Computed values

1. TiCuB (Cmcm, orthorhombic), under biaxial strain of -2.25% in the (001) plane: r2SCAN+D3(BJ) density of states N(E) averaged over approximately EF ± 0.2 eV 0.316 states/eV per atom, E(ε) − E(0) 14.16 meV/atom, half-trace of the in-plane stress tensor (compression negative) -9.813 GPa
2. Ta2Ru (P-3m1, trigonal): HSE density of states N(E) averaged over approximately EF ± 0.2 eV 0.253 states/eV per atom
3. ZrTiSe2Te2 (P3m1, trigonal), uniaxial ε_[11-20] = +1%, ε⊥ = 0: r2SCAN+D3(BJ) density of states N(E) averaged over approximately EF ± 0.2 eV 0.273 states/eV per atom, E(ε) − E(0) 0.713 meV/atom, applied uniaxial stress (σ > 0 for tension) 0.920 GPa
4. CoNi2Ga (P4/mmm, tetragonal), uniaxially strained by -2% along [001]: WC density of states N(E) averaged over approximately EF ± 0.2 eV 1.212 states/eV per atom, mean Fermi velocity ⟨vF⟩ 1.853 10⁵ m/s, near-EF spin polarization -75.66 %, highest spin moment of any atom 1.359 Bohr magnetons
5. ScCoC2 (Amm2, orthorhombic): r²SCAN density of states N(E) averaged over approximately EF ± 0.2 eV 0.361 states/eV per atom, mean Fermi velocity ⟨vF⟩ 2.833 10⁵ m/s, Hill shear modulus 103.7 GPa, Young's modulus E in the Hill approximation 263.9 GPa, isotropic Poisson ratio (VRH) 0.273, polycrystalline longitudinal sound velocity 8.092 km s⁻¹
6. Cr2CP2 (R-3m, rhombohedral): DFT-LDA density of states N(E) averaged over approximately EF ± 0.2 eV 0.882 states/eV per atom
7. CaAu2P4 (I4/mmm, tetragonal), constrained to the CaNi2P4 lattice: GGA-PBEsol density of states N(E) averaged over approximately EF ± 0.2 eV 0.543 states/eV per atom
8. Cs2ZnF5 (P4/mmm, tetragonal), under biaxial strain of +1% in the (001) plane: DFT-LDA (remark: doubtful: the average over energy may be far from the value at the Fermi level itself, and can even change the other way) density of states N(E) averaged over approximately EF ± 0.2 eV 0.889 states/eV per atom
9. Cu3Au-type VPt3: GGA-PBEsol density of states N(E) averaged over approximately EF ± 0.2 eV 1.073 states/eV per atom, mean Fermi velocity ⟨vF⟩ 2.664 10⁵ m/s, near-EF spin polarization 72.83 %, highest spin moment of any atom 1.415 Bohr magnetons; vs experiment: VPt3 (phase not stated): ordered moment 1 μB (for V, 1.7 K, atomically ordered)
10. W3VCN (Imm2, orthorhombic), under biaxial strain of -3% in the (010) plane: r2SCAN-L density of states N(E) averaged over approximately EF ± 0.2 eV 0.387 states/eV per atom
11. Rh3Al (Pm-3m, cubic): LDA (VWN) density of states N(E) averaged over approximately EF ± 0.2 eV 0.960 states/eV per atom, mean Fermi velocity ⟨vF⟩ 3.268 10⁵ m/s
12. Hf2RhAu3 (P4mm, tetragonal), uniaxially strained by +0.5% along [110]: TM density of states N(E) averaged over approximately EF ± 0.2 eV 0.460 states/eV per atom, E(ε) − E(0) 0.340 meV/atom, applied uniaxial stress (σ > 0 for tension) 1.409 GPa
13. Er2CuAu (Fm-3m): r2SCAN+SOC density of states N(E) averaged over approximately EF ± 0.2 eV 1.602 states/eV per atom, highest spin moment of any atom 2.686 Bohr magnetons, maximum absolute m_orb over all atomic sites 1.041 Bohr magnetons
14. SrPdP (I41md), -0.5% uniaxial strain along [100]: r²SCAN density of states N(E) averaged over approximately EF ± 0.2 eV 0.419 states/eV per atom, E(ε) − E(0) 0.170 meV/atom, applied uniaxial stress (σ > 0 for tension) -0.466 GPa
15. ZrPb2 (Cmcm, orthorhombic): GGA-PBEsol density of states N(E) averaged over approximately EF ± 0.2 eV 0.377 states/eV per atom, Hill shear modulus 35.23 GPa, Young's modulus E in the Hill approximation 92.28 GPa, isotropic Poisson ratio (VRH) 0.310, polycrystalline longitudinal sound velocity 3.354 km s⁻¹, transverse sound velocity vt of the polycrystalline aggregate 1.761 km s⁻¹
16. MgGa (P-6m2, hexagonal): HSE03 density of states N(E) averaged over approximately EF ± 0.2 eV 0.342 states/eV per atom, mean Fermi velocity ⟨vF⟩ 12.84 10⁵ m/s
17. InCu (Pmma, orthorhombic): HSE12 density of states N(E) averaged over approximately EF ± 0.2 eV 0.199 states/eV per atom, mean Fermi velocity ⟨vF⟩ 11.89 10⁵ m/s
18. ZnSnSSe (R-3m, rhombohedral): GGA-PBEsol density of states N(E) averaged over approximately EF ± 0.2 eV 0.118 states/eV per atom, Hill shear modulus 21.84 GPa, Young's modulus E in the Hill approximation 59.41 GPa, elastic tensor component C11 94.30 GPa, elastic tensor component C12 61.78 GPa, elastic tensor component C13 55.84 GPa
19. Cr2Mn3Al (P4/mmm): WC density of states N(E) averaged over approximately EF ± 0.2 eV 0.683 states/eV per atom
20. Pt2Al (I4/mmm, tetragonal): HSE density of states N(E) averaged over approximately EF ± 0.2 eV 0.292 states/eV per atom, mean Fermi velocity ⟨vF⟩ 9.976 10⁵ m/s
21. TiAgGa2 (P4/mmm, tetragonal), constrained to the ZrAgGa2 lattice: rSCAN density of states N(E) averaged over approximately EF ± 0.2 eV 0.467 states/eV per atom, mean Fermi velocity ⟨vF⟩ 4.810 10⁵ m/s
22. Mo2SbP (Pmn2_1, orthorhombic): r2SCAN+SOC density of states N(E) averaged over approximately EF ± 0.2 eV 0.505 states/eV per atom
23. FeSi (Pm-3m, cubic), under 12 GPa: DFT-LDA density of states N(E) averaged over approximately EF ± 0.2 eV 0.355 states/eV per atom, mean Fermi velocity ⟨vF⟩ 2.216 10⁵ m/s
24. antiperovskite La3AlC: r2SCAN-L density of states N(E) averaged over approximately EF ± 0.2 eV 0.668 states/eV per atom
25. YTi5Al4 (P4/mmm, tetragonal), constrained to the YSc5Al4 lattice: r²SCAN density of states N(E) averaged over approximately EF ± 0.2 eV 0.942 states/eV per atom, near-EF spin polarization 39.62 %, highest spin moment of any atom 1.285 Bohr magnetons
26. Ga2PSb (R3m): GGA-PBEsol density of states N(E) averaged over approximately EF ± 0.2 eV 0.041 states/eV per atom
27. Lu2B (R-3m, rhombohedral), constrained to the Gd2B lattice: r²SCAN density of states N(E) averaged over approximately EF ± 0.2 eV 1.037 states/eV per atom, mean Fermi velocity ⟨vF⟩ 2.254 10⁵ m/s
28. TiAl3-type TaNi3, under biaxial strain of -1.2% in the (001) plane: LDA+SOC density of states N(E) averaged over approximately EF ± 0.2 eV 0.365 states/eV per atom, mean Fermi velocity ⟨vF⟩ 4.405 10⁵ m/s
29. Cs2NaCdF6 (Fm-3m), +1.2% biaxial strain in the (001) plane: HSE density of states N(E) averaged over approximately EF ± 0.2 eV 0.548 states/eV per atom, E(ε) − E(0) -2.932 meV/atom, half-trace of the in-plane stress tensor (compression negative) 0.362 GPa
30. MgScIrPt (F-43m): revTPSS (remark: doubtful) density of states N(E) averaged over approximately EF ± 0.2 eV 0.339 states/eV per atom
31. ScP2 (P6/mmm): GGA-PBEsol density of states N(E) averaged over approximately EF ± 0.2 eV 0.479 states/eV per atom, mean Fermi velocity ⟨vF⟩ 8.116 10⁵ m/s
32. ZrTa3C4 (Pm-3m, cubic): optB88-vdW density of states N(E) averaged over approximately EF ± 0.2 eV 0.295 states/eV per atom